According to r2SCAN, hydrogen at the Σ5 (210)[001] symmetric tilt grain boundary in fcc rhodium (ground-state solute position, one solute per 0.81 nm² of boundary) has a nearest Rh neighbour distance from the H solute of 1.86 Å, a Bader charge on the H solute atom of -0.09 e and a hydrogen solute atomic volume from Voronoi analysis of 9.8 Å3.